Calculated properties

Q: What does HSE06 give for GaAg₃Ca (space group I4mm)?
A: The volume per atom is 21.6 Å³/atom.

Q: What does r2SCAN+D3(BJ) give for InGa3Se4I4 (space group P1)?
A: The hole effective mass (harmonic mean over directions) is 0.654 mₑ, the maximum phonon frequency at Γ (simulation cell) is 275.6 cm^-1 and the ΔE_mix vs. C2/m GaSeI and C2/m InSeI is 3.652 meV/atom.

Task: estimate the PBEsol result for layered NbLiO₂ (+3% uniaxial strain along [11-20], other dimensions held).
Answer: calculated band-gap energy 1.38 eV

Q: What does SevenNet-l3i5 (machine-learned potential) give for PdSrO₃ (space group P6₃22)?
A: The c44 is 36.90 GPa, the VRH Poisson's ratio is 0.305, the longitudinal sound speed in the polycrystalline material is 5.140 km s⁻¹, the speed of sound (shear waves, polycrystal) is 2.721 km s⁻¹ and the θ_D from elastic constants is 359.6 K.

Q: What does rVV10 give for Sn₂Sb₂Te₅ (space group P3̄m1)?
A: The volume per atom is 34.0 Å³/atom.

Q: What does PBEsol give for LuCaNaF₆ (space group P3)?
A: The G_H is 47.13 GPa, the VRH-averaged elastic modulus E is 119.9 GPa, the c11 is 145.7 GPa, the c12 is 53.91 GPa and the c13 is 58.85 GPa.

Task: estimate the BLYP result for Al₂Pt₂LaSc (space group P3̄m1) (at 12 GPa).
Answer: DOS near E_F (about ±0.2 eV) 0.622 states/eV per atom

Task: estimate the PBEsol result for K₂Rb₃CsAs₂ (space group P3m1) (-1% uniaxial strain along [0001]) (remark: without LO-TO splitting).
Answer: highest optical phonon frequency at Γ 125 cm^-1

Q: What does PBEsol on HSE06 bands+SOC give for InScY₂N₄ (space group Pmm2) (-3.6% uniaxial strain along [001])?
A: The mean mobility of electrons over crystal directions at 300 K is 186.9 cm²/(V s), the μ_e along the stress axis at 300 K is 273.4 cm²/(V s), the mean electron mobility transverse to the applied stress at 300 K is 143.6 cm²/(V s), the direction-averaged hole drift mobility at 300 K is 100.5 cm²/(V s), the μ_h along the stress axis at 300 K is 200.4 cm²/(V s) and the average hole mobility perpendicular to the stress at 300 K is 50.53 cm²/(V s).

Q: What does HISS give for Zn₈Se₅Te₃ (space group P3m1)?
A: The calculated minimum direct band gap is 1.798 eV.

Task: estimate the LDA result for CaBaAsBr (space group R3̄m).
Answer: m_e* 0.65 mₑ

Q: What does HSE06 give for InRb₂Br₅ (space group P4/mmm)?
A: The calculated band-gap energy is 2.95 eV.